Calculated properties

1. bare W(110), dichlorobis(cyclopentadienyl)hafnium adsorbed on a full inhibitor layer of butanethiol (bound by BuSH → C4H9* + S* + ½ H2; 2.7 per nm²), 1.48 nm² cell, gas at 10 Pa: transition-state theory on rev-vdW-DF2//r2SCAN+rVV10 (remark: not checked against measurements; with estimated vibrations) base-10 logarithm of the equilibrium fractional coverage of the intact adsorbate at 250 °C, without reactions -7.1
2. a-Al2O3 (7.2 OH/nm²), Mo(CO)6 adsorbed on a full inhibitor layer of iodoethane (bound by EtI + H* → C2H5* + HI; 4.5 per nm²), less one molecule per cell,, 10 Pa gas pressure, 1.11 nm² cell: transition-state theory on r2SCAN+rVV10 (remark: not checked against measurements; one patch of a glass that a learned potential made; the slab has a lower form; with estimated vibrations) base-10 logarithm of the equilibrium fractional coverage of the intact adsorbate at 250 °C, without reactions -7.7
3. a-SiO2 (4.1 OH/nm²), thiophene adsorbed, 10 Pa gas pressure, 1.45 nm² cell: transition-state theory on ωB97M-V//r2SCAN+rVV10 (remark: not checked against measurements; one patch of a glass that a learned potential made; the reference surface relaxed to a lower form; the slab has a lower form) base-10 logarithm of the equilibrium fractional coverage of the intact adsorbate at 250 °C, without reactions -5.7
4. clean Cu(111), tetrakis(dimethylamido)hafnium adsorbed on a full inhibitor layer of benzotriazole (bound by benzotriazole → C6H4N3* + ½ H2; 4.7 per nm²), less one molecule per cell,, 10 Pa gas pressure, 1.48 nm² cell: transition-state theory on rev-vdW-DF2//r2SCAN+rVV10 (remark: not checked against measurements; with estimated vibrations) base-10 logarithm of the equilibrium fractional coverage of the intact adsorbate at 250 °C, without reactions -10.9
5. clean Ru(0001), (cyclopentadienyl)tris(dimethylamido)hafnium adsorbed on a full inhibitor layer of 1,3-dimethylimidazol-2-ylidene (bound by IMe → C5H7N2* + ½ H2; 3.8 per nm²), 10 Pa gas pressure, 1.57 nm² cell: transition-state theory on r2SCAN+rVV10 (remark: not checked against measurements; with estimated vibrations) base-10 logarithm of the equilibrium fractional coverage of the intact adsorbate at 250 °C, without reactions -9.4
6. amorphous Si3N4 with 4.3 NH2 and 4.3 NH per nm², tetrakis(dimethylamido)titanium adsorbed on a full inhibitor layer of acetylacetone (enol) (bound by Hacac + NH2* → C5H7O2* + NH3; 3.4 per nm²), 1.16 nm² cell, gas at 10 Pa: transition-state theory on HSE06-D3(BJ)//r2SCAN+rVV10 (remark: not checked against measurements; one patch of a glass that a learned potential made; the slab has a lower form; with estimated vibrations) base-10 logarithm of the equilibrium fractional coverage of the intact adsorbate at 250 °C, without reactions -8.5
7. hydroxylated m-ZrO2(-111), bridging OH coverage 4.5 nm⁻², tetrakis(dimethylamido)zirconium adsorbed, 10 Pa gas pressure, 1.33 nm² cell: transition-state theory on r2SCAN+rVV10 (remark: not checked against measurements; includes a rearrangement of the surface) base-10 logarithm of the equilibrium fractional coverage of the intact adsorbate at 250 °C, without reactions 0.0
8. amorphous TiO2 with 4.1 OH per nm², MoCl5 adsorbed on a full inhibitor layer of 3-hexyne (bound by hexyne + H* → C6H11*; 2.7 per nm²), 1.46 nm² cell, gas at 10 Pa: transition-state theory on rev-vdW-DF2//r2SCAN+rVV10 (remark: not checked against measurements; one patch of a glass that a learned potential made; with estimated vibrations) base-10 logarithm of the equilibrium fractional coverage of the intact adsorbate at 400 °C, without reactions -10.2
9. a-HfO2 (6.7 OH/nm²), C6H6 adsorbed, 10 Pa gas pressure, 1.19 nm² cell: transition-state theory on r2SCAN+rVV10 (remark: not checked against measurements; one patch of a glass that a learned potential made) base-10 logarithm of the equilibrium fractional coverage of the intact adsorbate at 250 °C, without reactions -4.7
10. pristine (100) surface of TiN, TiCl4 adsorbed on a full inhibitor layer of bis(dimethylamino)dimethylsilane (bound by SiMe2(NMe2)2 → SiC4H12N* + C2H6N*; 1.1 per nm²), less one molecule per cell,, 10 Pa gas pressure, 1.78 nm² cell: transition-state theory on rev-vdW-DF2//r2SCAN+rVV10 (remark: not checked against measurements; its electronic state is in doubt; with estimated vibrations) base-10 logarithm of the equilibrium fractional coverage of the intact adsorbate at 250 °C, without reactions 0.0
11. clean Mo(110), MoCl5 adsorbed on a full inhibitor layer of C6H6 (bound by C6H6 → C6H5* + ½ H2; 2.6 per nm²), less one molecule per cell,, 10 Pa gas pressure, 1.54 nm² cell: transition-state theory on rev-vdW-DF2//r2SCAN+rVV10 (remark: not checked against measurements; its electronic state is in doubt; with estimated vibrations) base-10 logarithm of the equilibrium fractional coverage of the intact adsorbate at 400 °C, without reactions 0.0